First-principles data

CaGeTa (P4/nmm, #129) / r²SCAN+SOC / density of states within about 0.2 eV of the Fermi level: 0.478 states/eV per atom
A15 V3Ga (Pm-3n) / optPBE-vdW / density of states within about 0.2 eV of the Fermi level: 1.879 states/eV per atom
PtCoO2 (R-3m) / DFT-LDA / density of states within about 0.2 eV of the Fermi level: 0.160 states/eV per atom / mean Fermi velocity: 6.627 10⁵ m/s
CGaNbZr (P6_3mc, #186) / DFT-LDA / density of states within about 0.2 eV of the Fermi level: 0.288 states/eV per atom
ordered Ta0.5Nb0.5 (Fd-3m, #227) / HSE06 hybrid DFT / density of states within about 0.2 eV of the Fermi level: 1.128 states/eV per atom / mean Fermi velocity: 6.493 10⁵ m/s
LaZrPd2 (P4/mmm) / DFT-LDA / density of states within about 0.2 eV of the Fermi level: 1.034 states/eV per atom
Al2PtRu (Fm-3m, #225), at the lattice parameters of PtNiAl2 / DFT-LDA / density of states within about 0.2 eV of the Fermi level: 0.267 states/eV per atom / mean Fermi velocity: 5.016 10⁵ m/s
AlCuYZn (R3m, #160) / HSE06 hybrid DFT / density of states within about 0.2 eV of the Fermi level: 0.411 states/eV per atom / mean Fermi velocity: 6.315 10⁵ m/s
Rh2ZnSi (P4/mmm) / DFT-LDA / density of states within about 0.2 eV of the Fermi level: 0.365 states/eV per atom / mean Fermi velocity: 5.054 10⁵ m/s
AlCuGa2La (I-4m2, #119), at the lattice parameters of LaAgGa2Al / DFT (PBEsol) / density of states within about 0.2 eV of the Fermi level: 0.267 states/eV per atom / Drude plasma energy (mean over directions): 3.954 eV / Drude plasma energy (in the basal plane): 4.279 eV / Drude plasma energy (along c): 3.209 eV / resistivity times mean free path, ρλ (mean over directions): 21.14 10⁻¹⁶ Ω m² / resistivity times mean free path, ρλ (in the basal plane): 19.54 10⁻¹⁶ Ω m²
Al3Cu2Rh (P-3m1, #164) / DFT (PBEsol) / density of states within about 0.2 eV of the Fermi level: 0.229 states/eV per atom / shear modulus (Hill average): 63.59 GPa / Young's modulus (Hill average): 168.3 GPa / elastic constant C11: 273.2 GPa / elastic constant C12: 121.7 GPa / elastic constant C13: 81.76 GPa
Lu2AsBi (R-3m), +1.2% biaxial strain in the (0001) plane / HSE06 hybrid DFT / density of states within about 0.2 eV of the Fermi level: 0.108 states/eV per atom / energy relative to the unstrained cell: 2.913 meV/atom / mean in-plane stress, positive in tension: 1.424 GPa
Cu2InNi (P4/mmm, #123), at the lattice parameters of NiCu2Al / DFT-LDA / density of states within about 0.2 eV of the Fermi level: 0.426 states/eV per atom / mean Fermi velocity: 6.546 10⁵ m/s / largest spin moment on one atom: 0.000 μB
CNTi2W2 (I-4m2, #119) / r2SCAN meta-GGA / density of states within about 0.2 eV of the Fermi level: 0.694 states/eV per atom / Drude plasma energy (mean over directions): 2.714 eV / Drude plasma energy (in the basal plane): 2.997 eV / Drude plasma energy (along c): 2.032 eV / resistivity times mean free path, ρλ (mean over directions): 16.00 10⁻¹⁶ Ω m² / resistivity times mean free path, ρλ (in the basal plane): 13.78 10⁻¹⁶ Ω m²
CaF2-type cobalt disilicide, under uniaxial strain of -3% in the [111] direction / r2SCAN meta-GGA / density of states within about 0.2 eV of the Fermi level: 0.321 states/eV per atom / mean Fermi velocity: 7.783 10⁵ m/s / Drude plasma energy (mean over directions): 6.589 eV / Drude plasma energy (in the basal plane): 6.563 eV / Drude plasma energy (along c): 6.641 eV / resistivity times mean free path, ρλ (mean over directions): 9.277 10⁻¹⁶ Ω m²; vs measured: unstrained CoSi2 (Fm-3m): plasma energy 5.8 eV (optical)
BCTi (P6_3/mmc, #194), at the lattice parameters of ScBC / DFT (PBEsol) / density of states within about 0.2 eV of the Fermi level: 0.574 states/eV per atom / Drude plasma energy (mean over directions): 6.309 eV / Drude plasma energy (in the basal plane): 6.131 eV / Drude plasma energy (along c): 6.651 eV / resistivity times mean free path, ρλ (mean over directions): 6.281 10⁻¹⁶ Ω m² / resistivity times mean free path, ρλ (in the basal plane): 6.816 10⁻¹⁶ Ω m²
P2ScTi (R-3m, #166), pressurized to 20 GPa / BEEF-vdW / density of states within about 0.2 eV of the Fermi level: 0.453 states/eV per atom / mean Fermi velocity: 4.818 10⁵ m/s
PtSr2Zn (R3m, #160) / HSEsol / density of states within about 0.2 eV of the Fermi level: 0.507 states/eV per atom / mean Fermi velocity: 5.854 10⁵ m/s
CuMgPtTi (I-4m2, #119), at the lattice parameters of MgTiIrPt / r²SCAN+SOC / density of states within about 0.2 eV of the Fermi level: 0.655 states/eV per atom / mean Fermi velocity: 3.075 10⁵ m/s
CNTa2Zr2 (P2/m, #10) / SG4 / density of states within about 0.2 eV of the Fermi level: 0.562 states/eV per atom
A15 trichromium silicide, (110)-plane biaxial strain: -3.6%, cell clamped out of plane / v2-sregTM / density of states within about 0.2 eV of the Fermi level: 0.614 states/eV per atom
NiPt2Ru3 (P4/mmm, #123), (100)-plane biaxial strain: +1.5%, cell clamped out of plane / optB86b-vdW / density of states within about 0.2 eV of the Fermi level: 1.422 states/eV per atom / energy relative to the unstrained cell: 11.73 meV/atom / mean in-plane stress, positive in tension: 9.052 GPa
AlHf2N3 (Immm, #71), at the lattice parameters of Hf2ZrN3 / r2SCAN meta-GGA / density of states within about 0.2 eV of the Fermi level: 0.264 states/eV per atom
NbRu2 (Fd-3m, #227) / LDA (VWN)+SOC / density of states within about 0.2 eV of the Fermi level: 1.233 states/eV per atom
ruthenium monoboride (Immm, #71) / r²SCAN+rVV10 / density of states within about 0.2 eV of the Fermi level: 0.292 states/eV per atom / mean Fermi velocity: 6.560 10⁵ m/s
TiMn2Ga (Fm-3m), +2.4% biaxial strain in the (001) plane, other dimensions held / MGGAC (remark: doubtful) / density of states within about 0.2 eV of the Fermi level: 0.691 states/eV per atom / mean Fermi velocity: 4.193 10⁵ m/s / spin polarisation near the Fermi level: -35.36 % / largest spin moment on one atom: 3.523 μB
NbSSe3Sn (P3m1, #156) / optB88-vdW / density of states within about 0.2 eV of the Fermi level: 0.671 states/eV per atom
AuFe2Zn (P4/mmm, #123) / WC / density of states within about 0.2 eV of the Fermi level: 0.746 states/eV per atom / mean Fermi velocity: 2.892 10⁵ m/s / spin polarisation near the Fermi level: -67.20 % / largest spin moment on one atom: 2.630 μB
O6RuSr2Ti (I4/m, #87) / TM / density of states within about 0.2 eV of the Fermi level: 0.224 states/eV per atom / spin polarisation near the Fermi level: -96.41 % / largest spin moment on one atom: 1.371 μB
Mg2PtAl (P63/mmc) / DFT-LDA / density of states within about 0.2 eV of the Fermi level: 0.288 states/eV per atom
Cu3Au-type Pt3Sn, +1% isotropic strain within the (001) plane / HSE06 hybrid DFT / density of states within about 0.2 eV of the Fermi level: 0.217 states/eV per atom / mean Fermi velocity: 3.797 10⁵ m/s / energy relative to the unstrained cell: 2.313 meV/atom / mean in-plane stress, positive in tension: 2.250 GPa
PtAg3 (Pm-3m), at 4 GPa / DFT (PBEsol) (remark: doubtful) / density of states within about 0.2 eV of the Fermi level: 0.302 states/eV per atom